Computed values

LaVNO in P4/mmm by TPSS (remark: doubtful: it includes the strain energy of another functional's geometry) => formation energy -1.37 eV per atom
FeMnAl$_{2}$ in P4/mmm by PBEsol+SOC => density of states within about 0.2 eV of the Fermi level 0.837 states/eV per atom, largest spin moment on one atom 2.176 μB, largest orbital moment on one atom, in size 0.041 μB
InAl2N2Sb in P3m1 by PBEsol => formation energy -0.22 eV per atom
MnCo$_{2}$Zn$_{3}$ in Cmmm by MS0 => net magnetic moment 1.10 μB per atom